Relaxed structures from a DFT study of the reaction S (adatom) + As (top layer) → S (top layer) + As (adatom) (incorporation of an adatom) on clean Si(001)-2×1, with its top layer of As

They can include metastable forms and reference structures, such as a clean host or a free molecule. Learned potentials proposed many of the starting structures, and made any amorphous part.

A slab (As16H32SSi96), relaxed in r2SCAN+rVV10 with the first 64 atoms held:
145
Lattice="15.3748 0 0 0 15.3748 0 0 0 22.5" pbc="T T F"
H 1.922 0.789 6
H 5.766 0.789 6
H 9.609 0.789 6
H 13.453 0.789 6
H 1.922 3.055 6
H 5.766 3.055 6
H 9.609 3.055 6
H 13.453 3.055 6
H 1.922 4.633 6
H 5.766 4.633 6
H 9.609 4.633 6
H 13.453 4.633 6
H 1.922 6.899 6
H 5.766 6.899 6
H 9.609 6.899 6
H 13.453 6.899 6
H 1.922 8.476 6
H 5.766 8.476 6
H 9.609 8.476 6
H 13.453 8.476 6
H 1.922 10.742 6
H 5.766 10.742 6
H 9.609 10.742 6
H 13.453 10.742 6
H 1.922 12.32 6
H 5.766 12.32 6
H 9.609 12.32 6
H 13.453 12.32 6
H 1.922 14.586 6
H 5.766 14.586 6
H 9.609 14.586 6
H 13.453 14.586 6
Si 1.922 1.922 6.968
Si 5.766 1.922 6.968
Si 9.609 1.922 6.968
Si 13.453 1.922 6.968
Si 1.922 5.766 6.968
Si 5.766 5.766 6.968
Si 9.609 5.766 6.968
Si 13.453 5.766 6.968
Si 1.922 9.609 6.968
Si 5.766 9.609 6.968
Si 9.609 9.609 6.968
Si 13.453 9.609 6.968
Si 1.922 13.453 6.968
Si 5.766 13.453 6.968
Si 9.609 13.453 6.968
Si 13.453 13.453 6.968
Si 0 1.922 8.327
Si 3.844 1.922 8.327
Si 7.687 1.922 8.327
Si 11.531 1.922 8.327
Si 0 5.766 8.327
Si 3.844 5.766 8.327
Si 7.687 5.766 8.327
Si 11.531 5.766 8.327
Si 0 9.609 8.327
Si 3.844 9.609 8.327
Si 7.687 9.609 8.327
Si 11.531 9.609 8.327
Si 0 13.453 8.327
Si 3.844 13.453 8.327
Si 7.687 13.453 8.327
Si 11.531 13.453 8.327
Si 3.887 0 9.683
Si 7.644 0 9.683
Si 11.575 0 9.684
Si 15.333 0 9.684
Si 3.885 3.844 9.685
Si 7.64 3.842 9.681
Si 11.573 3.844 9.685
Si 15.337 3.842 9.68
Si 3.887 7.687 9.686
Si 7.646 7.687 9.687
Si 11.577 7.687 9.684
Si 15.335 7.687 9.685
Si 3.885 11.531 9.685
Si 7.64 11.532 9.681
Si 11.573 11.531 9.685
Si 15.337 11.533 9.68
Si 1.923 0 10.935
Si 9.609 0 10.932
Si 1.922 3.846 10.938
Si 9.603 3.841 10.93
Si 1.923 7.688 10.94
Si 9.615 7.688 10.936
Si 1.921 11.529 10.938
Si 9.603 11.534 10.93
Si 13.46 3.836 11.142
Si 13.46 11.539 11.142
Si 5.766 0 11.15
Si 13.454 0 11.152
Si 5.764 3.844 11.152
Si 5.767 7.687 11.155
Si 13.453 7.687 11.152
Si 5.764 11.531 11.152
Si 1.922 1.922 12.232
Si 9.607 1.921 12.231
Si 1.919 5.767 12.239
Si 9.594 5.762 12.229
Si 1.919 9.609 12.239
Si 9.594 9.613 12.229
Si 1.922 13.453 12.232
Si 9.607 13.454 12.231
Si 5.764 1.921 12.567
Si 13.456 1.921 12.569
Si 5.763 5.763 12.571
Si 13.478 5.753 12.555
Si 5.763 9.611 12.572
Si 13.477 9.621 12.555
Si 5.764 13.453 12.567
Si 13.456 13.453 12.569
Si 0.172 1.924 13.749
Si 3.673 1.921 13.747
Si 7.855 1.924 13.745
Si 11.36 1.916 13.744
Si 11.382 5.66 13.699
Si 3.673 5.768 13.75
Si 3.672 9.607 13.75
Si 11.382 9.714 13.699
Si 0.172 13.451 13.749
Si 3.673 13.453 13.746
Si 7.855 13.452 13.745
Si 11.36 13.458 13.744
Si 0.174 5.767 13.764
Si 7.848 5.775 13.761
Si 0.173 9.608 13.764
Si 7.848 9.6 13.761
As 10.926 7.687 14.99
As 0.645 0 15.177
As 3.199 0 15.173
As 8.332 0 15.173
As 10.886 0 15.171
As 0.647 3.841 15.182
As 3.201 3.843 15.176
As 8.328 3.843 15.176
As 10.886 3.825 15.194
As 0.64 7.687 15.199
As 3.2 7.687 15.175
As 8.299 7.688 15.197
As 0.648 11.535 15.182
As 3.202 11.532 15.177
As 8.329 11.533 15.176
As 10.886 11.55 15.194
S 11.887 7.688 16.832

A slab (As16H32SSi96), relaxed in r2SCAN+rVV10 with the first 64 atoms held:
145
Lattice="15.3748 0 0 0 15.3748 0 0 0 22.5" pbc="T T F"
H 1.922 0.789 6
H 5.766 0.789 6
H 9.609 0.789 6
H 13.453 0.789 6
H 1.922 3.055 6
H 5.766 3.055 6
H 9.609 3.055 6
H 13.453 3.055 6
H 1.922 4.633 6
H 5.766 4.633 6
H 9.609 4.633 6
H 13.453 4.633 6
H 1.922 6.899 6
H 5.766 6.899 6
H 9.609 6.899 6
H 13.453 6.899 6
H 1.922 8.476 6
H 5.766 8.476 6
H 9.609 8.476 6
H 13.453 8.476 6
H 1.922 10.742 6
H 5.766 10.742 6
H 9.609 10.742 6
H 13.453 10.742 6
H 1.922 12.32 6
H 5.766 12.32 6
H 9.609 12.32 6
H 13.453 12.32 6
H 1.922 14.586 6
H 5.766 14.586 6
H 9.609 14.586 6
H 13.453 14.586 6
Si 1.922 1.922 6.968
Si 5.766 1.922 6.968
Si 9.609 1.922 6.968
Si 13.453 1.922 6.968
Si 1.922 5.766 6.968
Si 5.766 5.766 6.968
Si 9.609 5.766 6.968
Si 13.453 5.766 6.968
Si 1.922 9.609 6.968
Si 5.766 9.609 6.968
Si 9.609 9.609 6.968
Si 13.453 9.609 6.968
Si 1.922 13.453 6.968
Si 5.766 13.453 6.968
Si 9.609 13.453 6.968
Si 13.453 13.453 6.968
Si 0 1.922 8.327
Si 3.844 1.922 8.327
Si 7.687 1.922 8.327
Si 11.531 1.922 8.327
Si 0 5.766 8.327
Si 3.844 5.766 8.327
Si 7.687 5.766 8.327
Si 11.531 5.766 8.327
Si 0 9.609 8.327
Si 3.844 9.609 8.327
Si 7.687 9.609 8.327
Si 11.531 9.609 8.327
Si 0 13.453 8.327
Si 3.844 13.453 8.327
Si 7.687 13.453 8.327
Si 11.531 13.453 8.327
Si 7.644 -0.001 9.676
Si 15.338 0 9.68
Si 3.865 3.834 9.667
Si 7.661 3.846 9.695
Si 15.32 3.842 9.682
Si 11.545 3.852 9.702
Si 3.896 7.687 9.703
Si 7.64 7.685 9.692
Si 11.533 7.679 9.712
Si 15.322 7.688 9.688
Si 3.894 11.532 9.679
Si 7.655 11.533 9.679
Si 11.61 11.539 9.659
Si 15.351 11.534 9.678
Si 3.883 15.372 9.677
Si 11.592 15.373 9.668
Si 9.626 0.013 10.896
Si 1.909 3.84 10.931
Si 1.917 7.685 10.935
Si 1.936 11.528 10.936
Si 9.65 11.585 10.883
Si 1.925 15.372 10.934
Si 9.599 3.906 11.008
Si 9.562 7.683 11
Si 13.463 0.007 11.142
Si 5.742 3.799 11.104
Si 13.44 3.846 11.146
Si 5.773 11.528 11.143
Si 13.478 11.546 11.137
Si 5.759 15.358 11.135
Si 5.785 7.658 11.19
Si 13.434 7.686 11.156
Si 1.921 1.919 12.229
Si 9.632 1.919 12.195
Si 1.884 5.76 12.228
Si 1.942 9.606 12.234
Si 9.646 9.694 12.186
Si 1.934 13.451 12.231
Si 9.636 13.484 12.203
Si 9.468 5.81 12.418
Si 5.76 1.894 12.546
Si 5.692 5.667 12.541
Si 13.484 9.633 12.547
Si 13.455 1.923 12.561
Si 13.415 5.756 12.572
Si 5.779 9.622 12.58
Si 5.773 13.448 12.561
Si 13.473 13.465 12.556
Si 7.872 1.803 13.684
Si 0.168 1.917 13.742
Si 3.675 1.916 13.742
Si 11.365 1.918 13.734
Si 3.631 5.744 13.737
Si 0.136 5.761 13.745
Si 0.186 9.613 13.743
Si 11.409 9.696 13.727
Si 7.889 9.974 13.703
Si 3.684 13.449 13.748
Si 0.182 13.454 13.744
Si 7.882 13.503 13.715
Si 11.382 13.491 13.725
Si 11.347 5.776 13.806
Si 3.687 9.606 13.763
Si 7.63 5.421 13.899
As 8.746 7.934 14.415
As 10.898 0.007 15.168
As 8.325 3.553 15.207
As 0.625 3.837 15.171
As 3.18 3.834 15.172
As 10.875 3.796 15.189
As 0.638 7.686 15.165
As 3.199 7.67 15.173
As 11.061 7.822 15.246
As 0.649 11.533 15.175
As 3.203 11.532 15.18
As 10.93 11.603 15.17
As 8.372 11.711 15.224
As 0.649 15.373 15.171
As 3.204 15.372 15.172
As 8.337 15.351 15.151
S 7.334 6.72 15.633

A slab (As16H32SSi96), relaxed in r2SCAN+rVV10 with the first 64 atoms held:
145
Lattice="15.3748 0 0 0 15.3748 0 0 0 22.5" pbc="T T F"
H 1.922 0.789 6
H 5.766 0.789 6
H 9.609 0.789 6
H 13.453 0.789 6
H 1.922 3.055 6
H 5.766 3.055 6
H 9.609 3.055 6
H 13.453 3.055 6
H 1.922 4.633 6
H 5.766 4.633 6
H 9.609 4.633 6
H 13.453 4.633 6
H 1.922 6.899 6
H 5.766 6.899 6
H 9.609 6.899 6
H 13.453 6.899 6
H 1.922 8.476 6
H 5.766 8.476 6
H 9.609 8.476 6
H 13.453 8.476 6
H 1.922 10.742 6
H 5.766 10.742 6
H 9.609 10.742 6
H 13.453 10.742 6
H 1.922 12.32 6
H 5.766 12.32 6
H 9.609 12.32 6
H 13.453 12.32 6
H 1.922 14.586 6
H 5.766 14.586 6
H 9.609 14.586 6
H 13.453 14.586 6
Si 1.922 1.922 6.968
Si 5.766 1.922 6.968
Si 9.609 1.922 6.968
Si 13.453 1.922 6.968
Si 1.922 5.766 6.968
Si 5.766 5.766 6.968
Si 9.609 5.766 6.968
Si 13.453 5.766 6.968
Si 1.922 9.609 6.968
Si 5.766 9.609 6.968
Si 9.609 9.609 6.968
Si 13.453 9.609 6.968
Si 1.922 13.453 6.968
Si 5.766 13.453 6.968
Si 9.609 13.453 6.968
Si 13.453 13.453 6.968
Si 0 1.922 8.327
Si 3.844 1.922 8.327
Si 7.687 1.922 8.327
Si 11.531 1.922 8.327
Si 0 5.766 8.327
Si 3.844 5.766 8.327
Si 7.687 5.766 8.327
Si 11.531 5.766 8.327
Si 0 9.609 8.327
Si 3.844 9.609 8.327
Si 7.687 9.609 8.327
Si 11.531 9.609 8.327
Si 0 13.453 8.327
Si 3.844 13.453 8.327
Si 7.687 13.453 8.327
Si 11.531 13.453 8.327
Si 3.871 0.003 9.677
Si 7.66 0.003 9.677
Si 3.886 3.844 9.684
Si 7.645 3.844 9.684
Si 11.576 3.844 9.685
Si 15.329 3.844 9.685
Si 3.871 7.684 9.677
Si 7.66 7.684 9.677
Si 11.573 7.69 9.69
Si 15.333 7.69 9.69
Si 3.882 11.531 9.68
Si 7.649 11.531 9.68
Si 11.576 11.531 9.688
Si 15.33 11.531 9.688
Si 11.572 15.372 9.69
Si 15.333 15.373 9.69
Si 1.921 3.844 10.934
Si 9.61 3.843 10.934
Si 1.921 11.531 10.94
Si 9.61 11.531 10.941
Si 1.918 7.703 10.954
Si 9.613 7.702 10.955
Si 1.918 15.36 10.954
Si 9.613 15.359 10.955
Si 5.765 0.033 11.102
Si 5.766 3.844 11.148
Si 5.766 7.654 11.102
Si 5.766 11.531 11.13
Si 13.453 3.844 11.158
Si 13.453 7.692 11.158
Si 13.453 11.531 11.165
Si 13.453 15.37 11.157
Si 1.92 1.921 12.232
Si 9.611 1.92 12.232
Si 1.92 5.767 12.232
Si 9.611 5.767 12.232
Si 1.916 9.631 12.266
Si 9.616 9.631 12.266
Si 1.916 13.432 12.265
Si 9.615 13.431 12.267
Si 5.766 9.562 12.481
Si 5.765 13.501 12.481
Si 5.766 1.924 12.559
Si 13.453 1.918 12.574
Si 5.766 5.764 12.559
Si 13.453 5.769 12.574
Si 13.453 9.608 12.583
Si 13.453 13.454 12.583
Si 3.676 1.924 13.741
Si 7.855 1.924 13.741
Si 3.676 5.764 13.74
Si 7.855 5.763 13.741
Si 3.737 9.554 13.7
Si 7.794 9.554 13.702
Si 3.736 13.508 13.701
Si 7.794 13.507 13.701
Si 0.173 1.916 13.751
Si 11.358 1.915 13.752
Si 0.173 5.772 13.752
Si 11.358 5.772 13.751
Si 0.162 9.648 13.798
Si 11.37 9.647 13.798
Si 0.162 13.415 13.797
Si 11.37 13.414 13.798
As 3.627 11.531 15.078
As 7.901 11.531 15.081
As 3.221 0.002 15.172
As 8.309 0.002 15.172
As 0.65 3.844 15.175
As 3.206 3.844 15.171
As 8.325 3.843 15.172
As 10.881 3.843 15.175
As 0.661 7.692 15.182
As 3.222 7.686 15.172
As 8.31 7.685 15.172
As 10.87 7.692 15.181
As 0.605 11.532 15.24
As 10.93 11.53 15.24
As 0.661 15.371 15.181
As 10.87 15.37 15.182
S 5.764 11.531 16.087

A slab (As16H32SSi96), relaxed in r2SCAN+rVV10 with the first 64 atoms held:
145
Lattice="15.3748 0 0 0 15.3748 0 0 0 22.5" pbc="T T F"
H 1.922 0.789 6
H 5.766 0.789 6
H 9.609 0.789 6
H 13.453 0.789 6
H 1.922 3.055 6
H 5.766 3.055 6
H 9.609 3.055 6
H 13.453 3.055 6
H 1.922 4.633 6
H 5.766 4.633 6
H 9.609 4.633 6
H 13.453 4.633 6
H 1.922 6.899 6
H 5.766 6.899 6
H 9.609 6.899 6
H 13.453 6.899 6
H 1.922 8.476 6
H 5.766 8.476 6
H 9.609 8.476 6
H 13.453 8.476 6
H 1.922 10.742 6
H 5.766 10.742 6
H 9.609 10.742 6
H 13.453 10.742 6
H 1.922 12.32 6
H 5.766 12.32 6
H 9.609 12.32 6
H 13.453 12.32 6
H 1.922 14.586 6
H 5.766 14.586 6
H 9.609 14.586 6
H 13.453 14.586 6
Si 1.922 1.922 6.968
Si 5.766 1.922 6.968
Si 9.609 1.922 6.968
Si 13.453 1.922 6.968
Si 1.922 5.766 6.968
Si 5.766 5.766 6.968
Si 9.609 5.766 6.968
Si 13.453 5.766 6.968
Si 1.922 9.609 6.968
Si 5.766 9.609 6.968
Si 9.609 9.609 6.968
Si 13.453 9.609 6.968
Si 1.922 13.453 6.968
Si 5.766 13.453 6.968
Si 9.609 13.453 6.968
Si 13.453 13.453 6.968
Si 0 1.922 8.327
Si 3.844 1.922 8.327
Si 7.687 1.922 8.327
Si 11.531 1.922 8.327
Si 0 5.766 8.327
Si 3.844 5.766 8.327
Si 7.687 5.766 8.327
Si 11.531 5.766 8.327
Si 0 9.609 8.327
Si 3.844 9.609 8.327
Si 7.687 9.609 8.327
Si 11.531 9.609 8.327
Si 0 13.453 8.327
Si 3.844 13.453 8.327
Si 7.687 13.453 8.327
Si 11.531 13.453 8.327
Si 3.891 -0.001 9.685
Si 7.64 -0.001 9.685
Si 11.573 0.001 9.679
Si 15.333 0.001 9.679
Si 3.892 3.845 9.686
Si 7.639 3.845 9.686
Si 11.572 3.842 9.678
Si 15.334 3.842 9.678
Si 3.876 7.68 9.67
Si 7.655 7.68 9.67
Si 11.559 7.697 9.701
Si 15.347 7.697 9.701
Si 3.873 11.539 9.667
Si 7.658 11.539 9.667
Si 11.558 11.521 9.701
Si 15.348 11.521 9.701
Si 1.924 -0.001 10.928
Si 1.924 3.843 10.928
Si 9.607 3.842 10.928
Si 9.608 15.373 10.928
Si 1.95 7.709 10.979
Si 9.582 7.708 10.978
Si 1.95 11.505 10.98
Si 9.581 11.505 10.98
Si 13.453 0.004 11.138
Si 13.453 3.835 11.134
Si 5.766 7.653 11.093
Si 13.453 7.688 11.148
Si 13.453 11.529 11.147
Si 5.765 11.577 11.082
Si 5.766 3.854 11.166
Si 5.766 15.372 11.163
Si 1.922 1.921 12.224
Si 9.609 1.92 12.224
Si 1.924 5.759 12.232
Si 9.607 5.758 12.232
Si 1.924 13.457 12.231
Si 9.607 13.456 12.232
Si 2.011 9.605 12.332
Si 9.522 9.605 12.332
Si 5.766 9.621 12.365
Si 13.453 5.75 12.542
Si 13.453 13.462 12.548
Si 5.766 1.925 12.573
Si 13.453 1.92 12.558
Si 5.766 5.783 12.593
Si 13.453 9.61 12.558
Si 5.765 13.444 12.583
Si 0.169 1.92 13.736
Si 3.669 1.921 13.744
Si 7.862 1.922 13.744
Si 11.363 1.919 13.736
Si 0.154 5.748 13.722
Si 11.378 5.747 13.722
Si 0.175 9.608 13.75
Si 0.158 13.465 13.726
Si 11.372 13.463 13.727
Si 3.66 5.755 13.767
Si 7.872 5.756 13.767
Si 11.357 9.608 13.75
Si 3.664 13.463 13.761
Si 7.867 13.463 13.761
Si 4.004 9.604 14.028
Si 7.526 9.605 14.029
As 0.633 0.002 15.165
As 3.191 0.011 15.177
As 8.339 0.012 15.177
As 10.897 0.001 15.165
As 0.63 3.838 15.164
As 3.188 3.829 15.179
As 8.343 3.829 15.179
As 10.902 3.838 15.164
As 3.089 7.638 15.203
As 8.444 7.639 15.203
As 0.565 7.658 15.154
As 10.966 7.657 15.154
As 0.587 11.554 15.159
As 3.116 11.578 15.201
As 8.414 11.578 15.201
As 10.944 11.553 15.16
S 5.765 9.496 15.451

A slab (As16H32SSi96), relaxed in r2SCAN+rVV10 with the first 64 atoms held:
145
Lattice="15.3748 0 0 0 15.3748 0 0 0 22.5" pbc="T T F"
H 1.922 0.789 6
H 5.766 0.789 6
H 9.609 0.789 6
H 13.453 0.789 6
H 1.922 3.055 6
H 5.766 3.055 6
H 9.609 3.055 6
H 13.453 3.055 6
H 1.922 4.633 6
H 5.766 4.633 6
H 9.609 4.633 6
H 13.453 4.633 6
H 1.922 6.899 6
H 5.766 6.899 6
H 9.609 6.899 6
H 13.453 6.899 6
H 1.922 8.476 6
H 5.766 8.476 6
H 9.609 8.476 6
H 13.453 8.476 6
H 1.922 10.742 6
H 5.766 10.742 6
H 9.609 10.742 6
H 13.453 10.742 6
H 1.922 12.32 6
H 5.766 12.32 6
H 9.609 12.32 6
H 13.453 12.32 6
H 1.922 14.586 6
H 5.766 14.586 6
H 9.609 14.586 6
H 13.453 14.586 6
Si 1.922 1.922 6.968
Si 5.766 1.922 6.968
Si 9.609 1.922 6.968
Si 13.453 1.922 6.968
Si 1.922 5.766 6.968
Si 5.766 5.766 6.968
Si 9.609 5.766 6.968
Si 13.453 5.766 6.968
Si 1.922 9.609 6.968
Si 5.766 9.609 6.968
Si 9.609 9.609 6.968
Si 13.453 9.609 6.968
Si 1.922 13.453 6.968
Si 5.766 13.453 6.968
Si 9.609 13.453 6.968
Si 13.453 13.453 6.968
Si 0 1.922 8.327
Si 3.844 1.922 8.327
Si 7.687 1.922 8.327
Si 11.531 1.922 8.327
Si 0 5.766 8.327
Si 3.844 5.766 8.327
Si 7.687 5.766 8.327
Si 11.531 5.766 8.327
Si 0 9.609 8.327
Si 3.844 9.609 8.327
Si 7.687 9.609 8.327
Si 11.531 9.609 8.327
Si 0 13.453 8.327
Si 3.844 13.453 8.327
Si 7.687 13.453 8.327
Si 11.531 13.453 8.327
Si 3.868 0.002 9.68
Si 7.624 0.003 9.673
Si 3.88 3.844 9.68
Si 7.623 3.844 9.666
Si 11.574 3.844 9.675
Si 15.335 3.842 9.676
Si 3.904 7.688 9.684
Si 7.679 7.7 9.705
Si 11.58 7.689 9.685
Si 15.364 7.677 9.664
Si 3.888 11.531 9.686
Si 7.661 11.527 9.702
Si 11.577 11.531 9.693
Si 15.322 11.531 9.696
Si 11.563 15.373 9.686
Si 15.315 15.372 9.687
Si 9.584 0.015 10.917
Si 1.919 3.839 10.933
Si 9.589 3.86 10.889
Si 1.941 7.683 10.933
Si 1.921 11.528 10.936
Si 1.905 15.369 10.935
Si 9.645 7.747 10.99
Si 9.63 11.546 10.975
Si 5.744 0.014 11.138
Si 13.46 3.825 11.133
Si 5.754 3.852 11.144
Si 13.491 7.638 11.1
Si 5.784 7.697 11.154
Si 5.769 11.537 11.156
Si 13.44 11.507 11.18
Si 13.435 15.349 11.163
Si 1.908 1.917 12.229
Si 9.579 1.951 12.192
Si 1.924 5.761 12.228
Si 9.594 5.767 12.196
Si 1.949 9.604 12.23
Si 1.892 13.448 12.235
Si 9.561 13.491 12.24
Si 9.688 9.671 12.357
Si 13.463 5.737 12.546
Si 13.518 9.519 12.517
Si 5.745 1.933 12.558
Si 13.446 1.915 12.555
Si 5.763 5.769 12.562
Si 5.793 9.616 12.578
Si 13.411 13.436 12.612
Si 5.722 13.476 12.552
Si 0.158 1.917 13.745
Si 3.658 1.92 13.743
Si 7.839 1.956 13.722
Si 11.336 1.989 13.69
Si 11.351 5.673 13.686
Si 0.172 5.757 13.741
Si 3.674 5.761 13.743
Si 7.856 5.773 13.727
Si 0.197 9.586 13.737
Si 3.695 9.608 13.75
Si 3.645 13.453 13.743
Si 7.788 13.502 13.742
Si 11.532 9.368 13.806
Si 7.877 9.635 13.793
Si 0.146 13.441 13.761
Si 11.287 13.627 13.768
As 10.857 0.163 15.148
As 10.886 3.833 15.148
As 10.894 7.493 15.15
As 3.186 -0.002 15.173
As 8.292 0.062 15.164
As 0.638 3.839 15.17
As 3.195 3.84 15.171
As 8.326 3.859 15.161
As 0.655 7.676 15.172
As 3.213 7.681 15.172
As 8.342 7.663 15.178
As 0.634 11.51 15.174
As 3.197 11.529 15.171
As 8.091 11.613 15.226
As 0.629 15.371 15.177
S 11.94 10.597 15.533
As 10.506 12.306 15.64

A slab (As16H32SSi96), relaxed in r2SCAN+rVV10 with the first 64 atoms held:
145
Lattice="15.3748 0 0 0 15.3748 0 0 0 22.5" pbc="T T F"
H 1.922 0.789 6
H 5.766 0.789 6
H 9.609 0.789 6
H 13.453 0.789 6
H 1.922 3.055 6
H 5.766 3.055 6
H 9.609 3.055 6
H 13.453 3.055 6
H 1.922 4.633 6
H 5.766 4.633 6
H 9.609 4.633 6
H 13.453 4.633 6
H 1.922 6.899 6
H 5.766 6.899 6
H 9.609 6.899 6
H 13.453 6.899 6
H 1.922 8.476 6
H 5.766 8.476 6
H 9.609 8.476 6
H 13.453 8.476 6
H 1.922 10.742 6
H 5.766 10.742 6
H 9.609 10.742 6
H 13.453 10.742 6
H 1.922 12.32 6
H 5.766 12.32 6
H 9.609 12.32 6
H 13.453 12.32 6
H 1.922 14.586 6
H 5.766 14.586 6
H 9.609 14.586 6
H 13.453 14.586 6
Si 1.922 1.922 6.968
Si 5.766 1.922 6.968
Si 9.609 1.922 6.968
Si 13.453 1.922 6.968
Si 1.922 5.766 6.968
Si 5.766 5.766 6.968
Si 9.609 5.766 6.968
Si 13.453 5.766 6.968
Si 1.922 9.609 6.968
Si 5.766 9.609 6.968
Si 9.609 9.609 6.968
Si 13.453 9.609 6.968
Si 1.922 13.453 6.968
Si 5.766 13.453 6.968
Si 9.609 13.453 6.968
Si 13.453 13.453 6.968
Si 0 1.922 8.327
Si 3.844 1.922 8.327
Si 7.687 1.922 8.327
Si 11.531 1.922 8.327
Si 0 5.766 8.327
Si 3.844 5.766 8.327
Si 7.687 5.766 8.327
Si 11.531 5.766 8.327
Si 0 9.609 8.327
Si 3.844 9.609 8.327
Si 7.687 9.609 8.327
Si 11.531 9.609 8.327
Si 0 13.453 8.327
Si 3.844 13.453 8.327
Si 7.687 13.453 8.327
Si 11.531 13.453 8.327
Si 3.88 0 9.68
Si 7.622 0 9.666
Si 11.574 0 9.675
Si 15.335 0.002 9.675
Si 3.868 3.841 9.679
Si 7.624 3.84 9.673
Si 11.562 3.846 9.686
Si 15.315 3.847 9.687
Si 3.888 7.688 9.686
Si 7.662 7.691 9.702
Si 11.576 7.688 9.693
Si 15.323 7.687 9.696
Si 3.904 11.53 9.684
Si 7.679 11.519 9.705
Si 11.58 11.529 9.686
Si 15.362 11.541 9.665
Si 1.918 0.004 10.933
Si 1.905 3.849 10.935
Si 9.583 3.83 10.918
Si 1.921 7.691 10.936
Si 1.941 11.535 10.933
Si 9.589 15.359 10.888
Si 9.63 7.673 10.975
Si 9.645 11.471 10.991
Si 13.46 0.018 11.132
Si 5.743 3.829 11.137
Si 13.49 11.579 11.103
Si 5.754 15.367 11.144
Si 13.435 3.868 11.163
Si 5.769 7.681 11.156
Si 13.44 7.711 11.18
Si 5.784 11.522 11.154
Si 1.908 1.926 12.229
Si 9.579 1.894 12.192
Si 9.561 5.729 12.241
Si 1.892 5.77 12.234
Si 1.949 9.614 12.23
Si 1.924 13.457 12.228
Si 9.593 13.453 12.195
Si 9.687 9.548 12.358
Si 13.517 9.697 12.52
Si 13.463 13.481 12.545
Si 5.745 1.91 12.558
Si 13.446 1.928 12.554
Si 5.722 5.742 12.551
Si 13.411 5.782 12.611
Si 5.793 9.603 12.578
Si 5.763 13.449 12.562
Si 0.158 1.927 13.745
Si 3.658 1.923 13.743
Si 7.839 1.888 13.721
Si 11.336 1.856 13.689
Si 7.787 5.717 13.743
Si 3.646 5.764 13.743
Si 0.197 9.632 13.737
Si 3.695 9.61 13.75
Si 7.857 13.446 13.727
Si 0.172 13.462 13.741
Si 3.674 13.457 13.743
Si 11.351 13.549 13.684
Si 11.289 5.593 13.767
Si 0.146 5.778 13.76
Si 7.877 9.583 13.794
Si 11.529 9.85 13.81
As 10.886 0.012 15.147
As 10.858 3.683 15.147
As 10.896 11.731 15.148
As 0.638 0.005 15.171
As 3.195 0.004 15.171
As 0.629 3.847 15.177
As 3.186 3.845 15.173
As 8.293 3.782 15.164
As 8.089 7.604 15.227
As 0.635 7.708 15.174
As 3.197 7.689 15.171
As 0.655 11.543 15.172
As 3.212 11.537 15.172
As 8.344 11.556 15.178
As 8.326 15.36 15.161
As 10.502 6.912 15.639
S 11.916 8.634 15.55
